## ordered CuS0.5Se0.5 (No. 156)
r²SCAN results
density of states within about 0.4 eV of the Fermi level: 0.325 states/eV per atom

## Se2V (No. 164), under +6.75% shear between [11-20] and [1-100]
GGA-PBE results
density of states within about 0.4 eV of the Fermi level: 0.643 states/eV per atom
largest spin moment on one atom: 0.489 μB

## Ta2WMoSe8 (Pmm2)
r²SCAN+rVV10 results
remark: doubtful
density of states within about 0.4 eV of the Fermi level: 0.425 states/eV per atom

## Al9Sr5 (No. 166), +1% equibiaxial strain in (0001)
GGA-PBE results
density of states within about 0.4 eV of the Fermi level: 0.454 states/eV per atom
energy relative to the unstrained cell: 1.479 meV/atom
mean in-plane stress, positive in tension: 0.985 GPa

## ordered Si0.5Ge2.5C (No. 156)
vdW-DF results
density of states within about 0.4 eV of the Fermi level: 0.304 states/eV per atom

## HfNbO8Ti2 (No. 6), under +2.4% shear between [100] and [010]
RPBE results
remark: doubtful
density of states within about 0.4 eV of the Fermi level: 0.325 states/eV per atom
spin polarisation near the Fermi level: 43.88 %

## AlC2Nb (No. 156), at the lattice parameters of AlVC2
AM05 results
density of states within about 0.4 eV of the Fermi level: 0.194 states/eV per atom

## NbS3Se5W3 (No. 8), -0.5% [001] uniaxial strain
GFN1-xTB (tight binding) results
density of states within about 0.4 eV of the Fermi level: 0.303 states/eV per atom
energy relative to the unstrained cell: 0.204 meV/atom
uniaxial stress, positive in tension: -0.793 GPa

## Co6Ge5SiZr (No. 183), under an applied pressure of 2.5 GPa
GGA-PBE results
density of states within about 0.4 eV of the Fermi level: 0.719 states/eV per atom

## CrTiCN (Cm)
GGA-PBEsol results
density of states within about 0.4 eV of the Fermi level: 0.400 states/eV per atom
largest spin moment on one atom: 1.719 μB

## Pt2SSe3 (P2/m), -1.5% uniaxial strain along [010]
GFN1-xTB (tight binding) results
remark: doubtful: the average over energy may be far from the value at the Fermi level itself, and can even change the other way
density of states within about 0.4 eV of the Fermi level: 0.360 states/eV per atom

## PtSTe (No. 8), +3% [010] uniaxial strain
r²SCAN results
density of states within about 0.4 eV of the Fermi level: 0.263 states/eV per atom

## O4TiV (No. 14), +1.5% equibiaxial strain in (001)
r²SCAN results
remark: doubtful
density of states within about 0.4 eV of the Fermi level: 0.344 states/eV per atom
spin polarisation near the Fermi level: 97.61 %

## EuSr (No. 65)
r²SCAN results
density of states within about 0.4 eV of the Fermi level: 1.539 states/eV per atom
largest spin moment on one atom: 7.303 μB

## L10 GaMn
GGA-PBEsol results
remark: not the ground state
density of states within about 0.4 eV of the Fermi level: 1.373 states/eV per atom
largest spin moment on one atom: 2.170 μB

## Re2S4Se3TeW2 (No. 6), under an applied pressure of 2 GPa
r²SCAN+rVV10 results
density of states within about 0.4 eV of the Fermi level: 0.367 states/eV per atom